monoclinic Hf<sub>2</sub>Ti<sub>6</sub>C<sub>5</sub> [Cm], neutral Ti vacancy (site 3 of 4), 26-atom cell; r2SCAN meta-GGA; mean outward relaxation of the nearest neighbours around the defect 0.109 angstrom; largest displacement of a host atom 0.147 angstrom
tetragonal Zr<sub>4</sub>MoIn<sub>3</sub> [P4/mmm], neutral In vacancy (12-fold site), 32-atom cell; r2SCAN meta-GGA; mean outward relaxation of the nearest neighbours around the defect -0.046 angstrom; largest displacement of a host atom 0.130 angstrom